Calculated properties

| Formula | Case | Method | Remark | E_sub (C from CH₄(g) − 2 H₂(g), Ir to Ir(s)) [eV] |
|---|---|---|---|---|
| C_Ir defect 4.4 Å below the Ir(111) surface | C relaxes off the site | rev-vdW-DF2 | this method missed its lab check on pure metals | 4.57 |